Calculated properties

Q: What does HSE06 give for Mn on Ga's site in InGaZnO4 in P2/m (with its cations ordered, net spin 2 μB at charge +2 and 3 μB at charge +1) (remark: from an extrapolated curve; such values missed their lab check)?
A: The E(q = +2, R$_{eq}$ of q = +1) − E(q = +2, R$_{eq}$ of q = +2) is 1.05 eV and the dimensionless Huang–Rhys coupling constant S for the defect relaxing in charge state +2 from its charge +1 geometry is 26.

Q: What does DD-r2SCAN give for Si on N's site next to a vacancy of N in β-Si3N4 in P63/m (on the N site with 3 Si neighbours at a mean 1.74 Å and the N site with 3 Si neighbours at a mean 1.74 Å, net spin 0 μB at charge 0 and 1 μB at charge -1, in a metastable form at charge 0) (remark: one charge is never the lowest (negative U); such values missed their lab check)?
A: The E(q = 0, R$_{eq}$ of q = -1) − E(q = 0, R$_{eq}$ of q = 0) is 0.76 eV, the dimensionless Huang–Rhys coupling constant S for the defect relaxing in charge state 0 from its charge -1 geometry is 18, the effective phonon energy at charge 0, 0/-1 configuration coordinate is 34 meV, the E(q = -1, R$_{eq}$ of q = 0) − E(q = -1, R$_{eq}$ of q = -1) is 0.78 eV, the dimensionless Huang–Rhys coupling constant S for the defect relaxing in charge state -1 from its charge 0 geometry is 19 and the effective phonon energy at charge -1, 0/-1 configuration coordinate is 32 meV.